DFT results

| crystal | symmetry | system | method | remark | result |
|---|---|---|---|---|---|
| amorphous Ga-Zn oxide (Ga:Zn = 1:2) | - | O atom (neighbours Ga at 1.89 Å (which has 4 O), Zn at 1.99 Å (4 O), Zn at 2.00 Å (4 O), Zn at 2.11 Å (4 O)), defect-free, quenched sample 6, 1 eV broadening, energy scale calibrated to ZnO's measured peak | r2SCAN with half a core hole | not checked against measurements; a learned potential made the glass | peak cross-section of the O K-edge absorption (1st of 2 peaks) 1.50 Mb; peak cross-section of the O K-edge absorption (2nd of 2 peaks) 0.49 Mb |
| O monovacancy near the interface of ZnO(11-20) capped with amorphous Al2O3 | - | 5.3 Å from interface 2 in a-Al2O3, coordinated by 3 Al | HSE06 | one site in one model | net spin moment (charge state +2) 0.00 μB; shortest distance across the vacancy, Al-Al (charge state +2) 3.24 Å |
| MoP | P-6m2, No. 187 | Au dissolved, chemical potentials bounded by the elemental phases or spontaneous vacancy formation, competing compounds not considered | optB86b-vdW on r2SCAN geometries | not checked against measurements | equilibrium activation energy of diffusion as an interstitial, from its most stable site (Mo-rich) 6.27 eV; equilibrium activation energy of diffusion as an interstitial, from its most stable site (P-rich) 6.17 eV |
| Re | P63/mmc, No. 194 | C at a vacancy trap site, C coordinated by 5 Re, vacancy formation energy included, C from CH4 releasing H2 | r2SCAN | not checked against measurements | solution energy (without zero-point energy) 4.14 eV; solution energy (with zero-point energy) 3.59 eV |
| α-cristobalite SiO2(101) surface with a single-silanol density of 4.9 nm⁻² | - | reaction O-H* + Co(EtCp)2 → O-Co(EtCp)* + EtCpH (first ligand exchange), 1.63 nm² supercell | r2SCAN+rVV10 | not checked against measurements; its electronic state is in doubt | reaction energy (from the separated reactants to the separated products) 0.71 eV; reaction energy (from the separated reactants to the separated products, at the best site found) 0.38 eV; desorption energy of the gaseous product 0.94 eV |
| reaction of H3O⁺(aq) with the InAs model cluster InCl2(H2O)-AsH2 that hydrolyzes the In–As bond | - | hydrolysis in 1 M etchant with 3 extra explicit solvent waters | r2SCAN-D4/SMD//B3LYP-D4 | this method missed its lab check; the metal has fewer neighbors than in many solids, so may react far more easily than its film; the metal may hold too few waters; ωB97M-V's barriers on metals are below measured ones | log10 of the Eyring rate per bond in s⁻¹ (25 °C, 1 mol/L of etchant) 2.1 |
| NbC | Fm-3m, No. 225 | Pd diffusion by exchange with a vacancy, on the C sublattice, in a pair with one C vacancy | PBEsol on r2SCAN geometries | not checked against measurements; the ideal crystal is unstable in this method; activation energies built on it missed their lab check | migration barrier (in all three dimensions) 3.00 eV; top of the highest hop in which the guest moves (above the lowest guest-vacancy pair) 2.56 eV |
| amorphous mixed oxide of indium, gallium and zinc in the atomic proportions 1:1:2 | - | Zn atom (with a share of the trapped electrons; neighbours O at 2.03, 2.04 and 2.04 Å; nearest metal In at 2.77 Å; 2.45 Å from the defect) at interstitial H (charge -1; as a hydroxyl; nearest metals Zn at 2.4 Å, Zn at 2.4 Å, Zn at 2.5 Å, Zn at 2.8 Å and In at 2.9 Å) | r2SCAN | not checked against measurements; a learned potential made the glass; it may ionize in a larger cell; metals trap two of the electrons, and in HSE06 such forms are almost never as stable as charge +1; includes a lasting rearrangement of the glass; without the cell's charged background, about 0.2 eV higher per unit of positive charge; with the core hole its sign may differ | initial-state Zn 1s binding-energy shift (relative to its element's mean in the defect-free film) 0.63 eV; initial-state Zn 1s binding-energy shift (relative to the same atom without the defect) 0.78 eV |